Simulation summary

Calculations on Mg hopping between interstitial positions in dinickel silicide in #62 (axes b < a < c) with PBEsol on r2SCAN geometries (remark: not checked against measurements; the whole cell distorts, so it may depend on the cell's size) yield a migration barrier (along [010]) of 1.25 eV, a migration barrier (in all three dimensions) of 1.67 eV and a solution energy at the highest saddle (against bulk Mg) of 5.34 eV.
Calculations on diffusion of the pair of substitutional B and a vacancy on Si sites in bulk C54 TiSi2 with RPBE (remark: the same calculation in r2SCAN missed its lab check) yield a migration barrier of 0.87 eV.